DFT results

LaYSeS(11-20) in R3m, #160, 16.1-Å-thick slab; LDA (remark: doubtful: it includes the strain energy of another functional's geometry); surface energy: 1.2 J/m2